First-principles data

Within r2SCAN+SOC, Sr6As3ICl2 (space group C2/m, No. 12) is found to have an orientationally averaged effective hole mass (harmonic average) of 0.691 m₀ and an alloy formation enthalpy from the R-3m parent compounds Sr2AsCl and Sr2AsI of 15.69 meV/atom. ZnN6 (space group C2, No. 5) was studied in LDA, where its orientationally averaged effective hole mass (harmonic average) equals 1.758 m₀. Sr3S2Se (space group P-3m1, No. 164) was studied in GLLB-SC, where its orientationally averaged effective hole mass (harmonic average) equals 0.694 m₀. ZnAlInO4 (space group Imma) was studied in TASK, where its orientationally averaged effective hole mass (harmonic average) equals 1.479 m₀.